Simulation summary

At the r2SCAN ΔSCF on r2SCAN+rVV10 geometries level, a surface Hf atom (bonded to 4 F and 4 O; 2.3 Å below the adsorbate-free surface's top heavy atom) beside intact adsorbed MeOH on fluorinated monoclinic HfO2(-111) surface (18.3 F/nm²) (coverage 0.76 per nm²) (remark: its lab check passed, but had no case like this; the surface is metastable, as it has a lower form; a bond of the surface opens; less sure for a transition metal in a compound) shows a Hf 4f7/2 CLS relative to the substrate component of 1.08 eV, an initial-state contribution to the Hf 4f7/2 core-level shift relative to the substrate peak of 0.77 eV and a Hf 4f7/2 core-level shift from the substrate line (final-state part only) of 0.31 eV.